Calculated properties

We ran rev-vdW-DF2 on the band of the scissor of CH2 bonded to C and O (3 modes per cell) at the reacting site after the step O-H* + Si(OEt)4 → O-Si(OEt)3* + EtOH on amorphous InGaZnO4 with 6.9 OH per nm² (1.2 nm² cell) (remark: such values missed their lab check in r2SCAN+rVV10; one small patch, and a learned potential made the glass; the product may have lower forms) and found that its intensity-weighted band centre (harmonic) is 1459 cm⁻¹. We ran DFT (PBEsol) on the band of the bend of OH bonded to Si (mixed with the Si-O stretch of OH bonded to Si; motion of the slab's own bonds; 2 modes per cell) at the reacting site before the step O-H* + HfCl4 → O-HfCl3* + HCl on (101) surface of α-cristobalite SiO2 with 4.9 Q³ silanols/nm² (1.6 nm² cell) (remark: such values missed their lab check in r2SCAN+rVV10) and found that its intensity-weighted band centre (harmonic) is 992 cm⁻¹. When the band of the symmetric N-H stretch of hydrogen-bonded NH2 bonded to Ru and Si (one mode per cell) at the reacting site after the step Ru(dmbd)(CO)3 → Ru(dmbd)(CO)2* + CO (dmbd = 2,3-dimethylbutadiene) on β-Si3N4(0001) with 6.0 NH2 and 6.0 NH per nm² (1.5 nm² cell) is calculated with DFT (PBEsol) (remark: such values missed their lab check in r2SCAN+rVV10; the product may have lower forms), the harmonic frequency ω is 3224 cm⁻¹. When the band of the bend of NH bonded to three Al (the highest in wavenumber of 3 such; one mode per cell) at the reacting site after the step N-H* + N-Hf(NH2)3* → (N)2Hf(NH2)2* + NH3 (earlier: HfCl4 binds at N-H and loses Cl as HCl, then NH3 replaces the grafted group's Cl with NH2, releasing HCl (three times)) on NH2/H-terminated AlN(10-10) (one NH2 on each surface Al, one H on each surface N) (0.9 nm² cell) is calculated with r2SCAN+rVV10 (remark: the product may have lower forms), the harmonic frequency ω is 1060 cm⁻¹ and the harmonic vibrational frequency upon H-to-D isotopic substitution is 813 cm⁻¹. We ran r2SCAN+rVV10 on the band of the wag of SiH2 bonded to two Ge (one mode per cell) at the reacting site before the step SiH2* → Si* + H2(g) (bridging the two atoms of one dimer (Ge and Ge)) on otherwise hydrogen-covered silicon(001)-2×1 with a top layer of germanium (2.4 nm² cell) and found that its harmonic frequency ω is 605 cm⁻¹ and its harmonic vibrational frequency upon H-to-D isotopic substitution is 449 cm⁻¹. When P_Si-Ti_Hf in zircon-type HfSiO4 (charge -1, Cs symmetry, local vibrational mode: the only one, mainly a stretch of O-P) is calculated with HSE06 at r2SCAN's lattice (remark: its lab check passed, but had no case like this; may lie within the host's longitudinal optical band), the harmonic frequency ω is 1172 cm⁻¹. We ran r2SCAN+rVV10 on the band of the antisymmetric N-H stretch of weakly hydrogen-bonded NH2 bonded to Ga (4 modes per cell) at the reacting site before the step N-H* + HfCl4 → N-HfCl3* + HCl on GaN(10-10), with one NH2 on each top Ga and one H on each top N (1.0 nm² cell) and found that its intensity-weighted band centre (harmonic) is 3512 cm⁻¹ and its harmonic vibrational frequency upon H-to-D isotopic substitution is 2581 cm⁻¹. We ran DFT (PBEsol) on C_S-V_W in 2H-WS2 (2H polytype, at the measured lattice, charge 0, C1 symmetry, local vibrational mode: the 2nd highest of 6, mainly a stretch of S-C) and found that its harmonic frequency ω is 739 cm⁻¹.